Calculated properties

Sb substituting for Si at the Σ3 (111)[1-10] symmetric tilt grain boundary in fluorite NiSi2, most stable site, one solute atom per 0.88 nm² / r2SCAN meta-GGA / solute-to-nearest-Ni distance for the Sb solute 2.51 Å / solute-to-nearest-Si distance for the Sb solute 2.52 Å / Bader charge of solute Sb 0.17 e / site volume of the Sb solute from Voronoi tessellation 21.3 Å³